Computed values

r2SCAN+rVV10 predicts that Sr2SnS4 in #40 has a magnetic moment of 0.00 μB per atom. r2SCAN predicts that La2Ni3Zn in #69 (remark: the magnetic order is undecided) has a magnetic moment of 0.00 μB per atom. r2SCAN+rVV10 gives CaFeC in #129 an incompressibility of 64 GPa. r2SCAN predicts that AgNiF3 in Cmcm has a Wulff shape elongation of 1.12, an equilibrium morphology flatness of 1.08, a percentage of total facet area from the dominant form in the equilibrium morphology of 44 %, a weighted surface energy of the Wulff shape of 0.63 J/m^2, a 5 nm particle formation energy of -1.763 eV/atom and a sphericity Ψ of the equilibrium particle shape of 0.896.